Within r²SCAN on r²SCAN+rVV10 geometries, a free-standing (001) film of 3 cation layers cut from polar orthorhombic (Pca21) HfO2 (polar axis c, with 1 × (OH⁻ added on the positive face and H⁺ added on the negative face) per 26 Å² cell) (remark: not checked against measurements; the bare film is only metastable) is found to have a reaction energy relative to the bare film per pair of charges added to the surfaces, with uptake of H2O (negative if favorable) of -3.549 eV.

Within r²SCAN on r²SCAN+rVV10 geometries, a free-standing (100) film of 6 cation layers cut from antipolar orthorhombic (Pbca) Hf0.5Zr0.5O2 (indexed on a 10.0 × 5.2 × 5.1 Å cell, Hf and Zr in alternate planes, with 1 × (O replaced by 2 F) on each face per 27 Å² cell) (remark: not checked against measurements; the bare film is only metastable) is found to have a total-energy change per oxygen atom of the bare film replaced by 2 F, with uptake of HF and release of H2O (exothermic if negative) of -2.667 eV.